Formula  Space group  System  Theory  (S²σ/τ)_max at T = 300 K subject to abs(S) ≥ 100 μV/K [×10¹⁰ W/(m K² s)]
Ba2SrB2S6  C2/m  electrons  HSE06+SOC  4.8